Simulation summary

LAK gives Pb₂ZrSnO₆ (space group Cm) ((001) biaxial strain, ε = -1.2%) a calculated lowest direct bandgap of 3.301 eV. PET-OMat-S (machine-learned potential) gives Pb₃Si₃N₈ (space group R3) a ΔE_f of 0.21 eV atom⁻¹. AM05 predicts that YGaAl₂N₄ (space group Pmmm) has an average electron effective mass of 0.34 mₑ. PBEsol predicts that LiZn₂O₃ (space group C2/c) has a first-shell ⟨d⟩ at the Zn site of 2.064 Å. optB88-vdW gives AgAlO2 (space group R-3m) (remark: doubtful: it includes the strain energy of another functional's geometry) a ΔE_f of -2.13 eV atom⁻¹. SCAN gives monoclinic gallium(III) oxide a calculated lowest direct bandgap of 2.861 eV. When it is measured, the smallest direct gap is 4.9 eV (β, ARPES). GW (G₀W₀@PBE) predicts that Sc₃AlN₄ (space group C2/m) has a calculated E_g of 1.19 eV. PBEsol gives LaYSc₂O₆ (space group P4/mmm) a calculated lowest direct bandgap of 2.487 eV. r2SCAN+rVV10 predicts that GeSb2Se2Te2 (space group R-3m) (remark: doubtful) has a density of states within about 0.2 eV of the Fermi energy of 0.062 states/eV per atom. GW (G₀W₀@PBE) predicts that Ga2AlP3 (space group P3m1) (-2% uniaxial strain along [0001]) has a calculated lowest direct bandgap of 2.490 eV. HSE06 predicts that CdHgS₂ (space group P4̄m2) ((001) biaxial strain, ε = -0.75%) has a calculated E_g of 0.92 eV. PET-OMat-S (machine-learned potential) predicts that GaAl₂B₂N₅ (space group R3m) has a lowest zone-center optical phonon frequency (negative if imaginary) of 116.0 cm^-1.